gaseous WCl5(py)⁻, anion of: pentachloro(pyridine)tungsten | ωB97M-V//ωB97X-D3(BJ) | multiplicity of the most stable spin state 3
gaseous Ni(EtCp)(CH3) | ωB97M-V//ωB97X-D3(BJ) | lowest-energy spin multiplicity 3
gaseous SMe⁺, rearranged, cation of: methanethiyl radical | ωB97M-V//ωB97X-D3(BJ) | multiplicity of the most stable spin state 1
gaseous Mo(OC6H5)(N(CH3)2)3 | ωB97M-V//ωB97X-D3(BJ) | lowest-energy spin multiplicity 1
gaseous WBr4I | ωB97M-V//ωB97X-D3(BJ) | lowest-energy spin multiplicity 2